First-principles data

tetragonal La2PdGa10 (I4/mmm) by DFT (r2SCAN) => cell volume per atom 19.5 Å^3/atom